{"compound": "Ti3V3MoCo", "space_group": "R-3", "method": "SG4", "DOS near E_F (about ±0.4 eV) [states/eV per atom]": 1.214}
{"compound": "Co₂Ni₂Pt₃", "space_group": "Cm", "method": "vdW-DF-C09", "DOS near E_F (about ±0.2 eV) [states/eV per atom]": 1.271, "spin polarization ratio near the Fermi energy [%]": -57.63, "maximum spin magnetic moment on a single atom [Bohr magnetons]": 1.836}
{"compound": "Ga8Bi4As3Sb", "space_group": "P3m1", "method": "PET-OMAD-S (machine-learned potential)", "B_0 [GPa]": 46}
{"compound": "C4H7BrAtNS2", "space_group": "Cc", "method": "HSE06 hybrid DFT", "calculated energy band gap [eV]": 3.46}
{"compound": "IrMn", "space_group": "P4/mmm", "system": "shear strain of +2.4% between the [110] and [001] directions", "method": "r2SCAN meta-GGA", "calculated energy band gap [eV]": 0.00}
{"compound": "TaCr2AlC2", "space_group": "P63/mmc", "method": "r2SCAN meta-GGA", "mass per unit volume [g/cm³]": 7.876, "average distance from each atom to its closest neighbor [angstrom]": 2.160, "lattice parameter a [angstrom]": 3.026, "unit-cell edge length c [angstrom]": 17.86, "average Ta-site bond length (6 nearest neighbors) [angstrom]": 2.222}
{"compound": "RhAuCu4", "space_group": "Pmmm", "method": "PET-OMAD-S (machine-learned potential)", "E_f [eV/atom]": 0.03}
{"compound": "PtSiTi", "space_group": "P6̄2m", "method": "BLYP", "E_f [eV/atom]": -0.81}
{"compound": "Co₃Ni₂Pt", "space_group": "I4₁/amd", "system": "(001)-plane biaxial strain: +1.2%", "method": "PBEsol+DMFT", "largest long-lived d-shell local moment in the paramagnetic state [Bohr magnetons]": 1.188, "largest instantaneous d-shell moment m_inst [Bohr magnetons]": 1.739, "m*/m_band": 2.853}
{"compound": "BCdH₅", "space_group": "C2/c", "system": "(001)-plane biaxial strain: -0.5%", "method": "HSE06 hybrid DFT", "calculated E_g (direct) [eV]": 3.647, "m_h* (harmonic average over directions) [m_0]": 1.013}
{"compound": "C3H6N8", "space_group": "P-1", "system": "at 2 GPa", "method": "r2SCAN+D3(BJ)", "remark": "without LO-TO splitting", "highest optical phonon frequency at Γ [cm^-1]": 3533}
{"compound": "Cs4Ca4AsPSb2", "space_group": "Ama2", "method": "r2SCAN meta-GGA", "conduction-band effective mass [m_0]": 0.49}
{"compound": "paraelectric Al₂BaO₄", "system": "[0001] axis strained by +2.4%, remaining dimensions unchanged", "method": "DFT (PBEsol)", "conduction-band effective mass [m_0]": 0.43}
{"compound": "Mo6AlSi", "space_group": "P4/mmm", "method": "PET-OMAD-S (machine-learned potential)", "E_f [eV/atom]": 0.05}
{"compound": "Au₂Se₄SnSr", "space_group": "I222", "method": "DFT (PBEsol)", "remark": "doubtful", "conduction-band effective mass [m_0]": 0.46}
{"compound": "rhombohedral S", "space_group": "R3̄", "system": "(112̄0)-plane biaxial strain: -0.75%", "experimental value": "unstrained S (native sulfur, Fddd): band gap 2.6 eV (approximate)", "method": "GW (G0W0@PBEsol)", "calculated energy band gap [eV]": 3.77}